Within PBE+SOC, ZrCu (Pm-3m, cubic) (-0.75% isotropic strain within the (001) plane) is found to have a density of states within about 0.2 eV of the Fermi energy of 1.390 states/eV per atom and an average electron speed at the Fermi level of 2.950 10⁵ m/s. α-tin was studied in r2SCAN+rVV10, where its density of states within about 0.2 eV of the Fermi energy equals 0.027 states/eV per atom. Within DFT-LDA, IrCuAl2 (P3m1) is found to have a density of states within about 0.2 eV of the Fermi energy of 0.402 states/eV per atom and an average electron speed at the Fermi level of 6.483 10⁵ m/s. Within DFT (PBE), AuIn (P4/mmm, tetragonal) (+3% uniaxial deformation along [001]) is found to have a density of states within about 0.2 eV of the Fermi energy of 0.331 states/eV per atom, an energy difference ΔE with respect to the unstrained lattice of 5.087 meV atom⁻¹ and a uniaxial stress (tension positive) of 2.127 GPa. Within DFT-LDA, GaInB<sub>2</sub>As<sub>4</sub> (P4/mmm, tetragonal) (remark: doubtful) is found to have a density of states within about 0.2 eV of the Fermi energy of 0.495 states/eV per atom. Within DFT (PBE), Mg<sub>2</sub>Cu<sub>3</sub>O<sub>5</sub> (I-4m2, tetragonal) (external pressure of 12 GPa) is found to have a density of states within about 0.2 eV of the Fermi energy of 0.695 states/eV per atom. CrMoN<sub>2</sub> (P-3m1, trigonal) (-3% (10-10) biaxial strain, out-of-plane dimension fixed) was studied in DFT (PBEsol) (remark: doubtful), where its density of states within about 0.2 eV of the Fermi energy equals 0.618 states/eV per atom and its average electron speed at the Fermi level equals 4.618 10⁵ m/s. Within DFT (PBEsol), Ca<sub>2</sub>TiNbO<sub>6</sub> (Pmm2, orthorhombic) is found to have a density of states within about 0.2 eV of the Fermi energy of 0.209 states/eV per atom. Within DFT (PBE), BaCaV<sub>2</sub>O<sub>6</sub> (P4/mmm, tetragonal) (NM calculation) is found to have a density of states within about 0.2 eV of the Fermi energy of 0.351 states/eV per atom and a ΔE with respect to the FM-initialized state of 8.62 meV per V atom. rock-salt zirconium nitride (Fm-3m, cubic) (external pressure of 6 GPa) was studied in DFT (PBE), where its density of states within about 0.2 eV of the Fermi energy equals 0.320 states/eV per atom and its average electron speed at the Fermi level equals 10.48 10⁵ m/s. NbSi2 (Fm-3m) was studied in PBE+rVV10L (remark: doubtful), where its density of states within about 0.2 eV of the Fermi energy equals 0.861 states/eV per atom. Within DFT (r2SCAN), IrMn (Cmmm) (remark: not the ground state) is found to have a density of states within about 0.2 eV of the Fermi energy of 0.921 states/eV per atom, an average electron speed at the Fermi level of 4.591 10⁵ m/s, a near-E<sub>F</sub> spin polarization of 2.25 % and a largest local magnetic moment (spin contribution) of 3.763 μB. Sr<sub>2</sub>ZrNbO<sub>6</sub> (P4/mmm, tetragonal) was studied in DFT (PBEsol), where its density of states within about 0.2 eV of the Fermi energy equals 0.197 states/eV per atom. cadmium germanium nitride (P3m1, trigonal) was studied in DFT-LDA, where its density of states within about 0.2 eV of the Fermi energy equals 0.116 states/eV per atom. HfTiCo3GeSi3 (Pm) (+6.75% shear strain between [010] and [001]) was studied in LAK, where its density of states within about 0.2 eV of the Fermi energy equals 0.595 states/eV per atom. TaGe (F-43m) was studied in LAK, where its density of states within about 0.2 eV of the Fermi energy equals 0.682 states/eV per atom and its average electron speed at the Fermi level equals 4.303 10⁵ m/s. Within DFT (r2SCAN), Mn<sub>3</sub>Ru<sub>3</sub>In<sub>2</sub>C<sub>2</sub> (P-4m2, tetragonal) is found to have a density of states within about 0.2 eV of the Fermi energy of 0.743 states/eV per atom, a near-E<sub>F</sub> spin polarization of -0.84 % and a largest local magnetic moment (spin contribution) of 3.129 μB. Within DFT-LDA, PtNi3AuZn3 (P-4m2) (+1.6% biaxial strain in the (100) plane, other dimensions held) (remark: doubtful: the average over energy may be far from the value at the Fermi level itself, and can even change the other way) is found to have a density of states within about 0.2 eV of the Fermi energy of 0.691 states/eV per atom. Ti<sub>4</sub>GaC<sub>2</sub>Bi (P-6m2, hexagonal) (-0.75% uniaxial deformation along [0001]) was studied in RPBE, where its density of states within about 0.2 eV of the Fermi energy equals 0.487 states/eV per atom, its energy difference ΔE with respect to the unstrained lattice equals 0.735 meV atom⁻¹ and its uniaxial stress (tension positive) equals -1.361 GPa. Within AM05, Mn2SbCl (P3m1) (on the lattice of Mn2AsCl) is found to have a density of states within about 0.2 eV of the Fermi energy of 1.191 states/eV per atom, an average electron speed at the Fermi level of 1.241 10⁵ m/s, a near-E<sub>F</sub> spin polarization of -56.11 % and a largest local magnetic moment (spin contribution) of 3.846 μB. Fe<sub>7</sub>Ru (P-6m2, hexagonal) (external pressure of 4 GPa) was studied in LDA+SOC, where its density of states within about 0.2 eV of the Fermi energy equals 1.055 states/eV per atom. Within DFT (PBEsol), ruthenium aluminide (P-6m2, hexagonal) is found to have a density of states within about 0.2 eV of the Fermi energy of 0.535 states/eV per atom and an average electron speed at the Fermi level of 6.124 10⁵ m/s. Within DFT (r2SCAN), ordered Nb<sub>0.5</sub>Ta<sub>0.5</sub>C (P4/mmm, tetragonal) is found to have a density of states within about 0.2 eV of the Fermi energy of 0.321 states/eV per atom, an average electron speed at the Fermi level of 9.045 10⁵ m/s, a Voigt–Reuss–Hill shear modulus of 225.3 GPa, an E<sub>Hill</sub> of 549.1 GPa, an elastic constant C<sub>11</sub> of 614.4 GPa and an elastic constant C<sub>12</sub> of 222.3 GPa. Within DFT-LDA, ordered Al<sub>0.5</sub>In<sub>0.5</sub>As (P-3m1, trigonal) is found to have a density of states within about 0.2 eV of the Fermi energy of 0.434 states/eV per atom.